First-principles data

crystal	system	method	remark	result
decomposition of adsorbed SiOC(CF3)(CHC(CF3)(O)) to adsorbed hexafluoroacetylacetonate and an adsorbed silicon atom on Ru(0001)	hfac: hexafluoroacetylacetonate	harmonic transition-state theory on RPBE//rev-vdW-DF2	-	200 °C forward rate constant, log10(k/s⁻¹) 7.3; 300 °C forward rate constant, log10(k/s⁻¹) 8.3; 400 °C forward rate constant, log10(k/s⁻¹) 9.0; base-10 logarithm of the per-site reverse rate constant in s⁻¹ at 300 °C and unit coverages 8.3
a-In-Zn-O (cation ratio In:Zn = 1:2)	O atom (bonded to 2 In and 1 Zn at 1.99 to 2.18 Å), quenched sample no. 1, free of defects	LAK on r2SCAN geometries	such values missed their lab check; a learned potential made the glass	¹⁷O QCC (C_Q) 3.55 MHz
the gas-phase dissociative ionization e⁻ + (SiMeCl2)2 → CH3SiClSiCl2CH3⁺ (rearranged) + Cl + 2 e⁻	parent molecule: 1,1,2,2-tetrachloro-1,2-dimethyldisilane	B2GP-PLYP-D3(BJ)//ωB97X-D3(BJ)	not checked against measurements	thermochemical onset at 0 K 11.47 eV
homogeneous gas-phase silylation step GeCl4 + Si2H6 → GeCl3SiH3 + SiH3Cl	-	transition-state theory with Eckart tunneling on ωB97M-V//ωB97X-D3(BJ)	not checked against measurements	base-10 logarithm of the high-pressure-limit probability of reaction per collision at 100 °C -35.9; base-10 logarithm of the high-pressure-limit probability of reaction per collision at 200 °C -29.3; base-10 logarithm of the high-pressure-limit probability of reaction per collision at 300 °C -25.0; base-10 logarithm of the high-pressure-limit probability of reaction per collision at 400 °C -21.9